Computed values

SiO2/Si3N4, Si atom (bonded to 3 O at 1.70 to 1.74 Å; 1.7 Å from the defect's centre; 1.7 Å into the amorphous SiO2 from the interface) at an O vacancy (charge -1; spin moment 1 μB; 2.7 Å into the amorphous SiO2 from the interface) in a stack; PBEsol ΔSCF on HSE06 geometries (remark: atoms' shifts narrowly missed their lab check; one small model of the interface; the frozen core made Si's shifts 12% too large in test molecules; includes this model's interface dipole); silicon 2p chemical shift excluding final-state screening, referred to the average photoemission line inside the amorphous Si3N4 film without the defect -1.14 eV; screening contribution to the Si 2p binding-energy shift with respect to the average inside the a-Si3N4 without the defect -0.14 eV
(110)Si/SiO2 structure (model no. 2), Si atom (bonded to 4 O at 1.61 to 1.65 Å; 4.7 Å from the defect's centre; 4.1 Å into the amorphous SiO2 from the interface) at a Si dangling bond (backed by three O) (charge 0; spin moment 1 μB; 3.5 Å into the amorphous SiO2 from the interface) in a stack; PBEsol ΔSCF on HSE06 geometries (remark: atoms' shifts narrowly missed their lab check; one small model of the interface; the frozen core made Si's shifts 12% too large in test molecules); initial-state contribution to the Si 2p core-level shift relative to the same atom without the defect 0.01 eV; final-state component of the Si 2p CLS vs. the same atom in the defect-free cell -0.01 eV
diamond cubic Si (Fd-3m), Au on Si's site next to interstitial O, charge +1, atom: Si with 1 O at 1.63 Å, 2 Si at 2.33 Å and 1 Au at 2.42 Å, 1.6 Å from the defect; r2SCAN ΔSCF (remark: such values missed their lab check; one k-point can split like atoms by about 0.3 eV; the frozen core may make Si's shifts 10 to 20% too large); initial-state term of ΔE_B(Si 2p) (defective minus perfect crystal) 1.02 eV
Si3N4/GaN system (polar GaN orientations), Si atom (bonded to 3 N at 1.68 to 1.73 Å and 1 Si at 2.30 Å; 2.0 Å from the defect's centre; 5.1 Å into the amorphous Si3N4 from the interface at the N face (000-1) of GaN) at an N vacancy (charge 0; spin moment 1 μB; 5.1 Å into the amorphous Si3N4 from the interface at the Ga face (0001) of GaN) in a stack; PBEsol ΔSCF on HSE06 geometries (remark: atoms' shifts narrowly missed their lab check; one small model of the interface; includes a wider rearrangement of the stack; atoms move off their sites; the frozen core made Si's shifts 12% too large in test molecules); silicon 2p chemical shift excluding final-state screening, referred to the average photoemission line inside the amorphous Si3N4 film without the defect -0.56 eV; screening contribution to the Si 2p binding-energy shift with respect to the average inside the a-Si3N4 without the defect -0.22 eV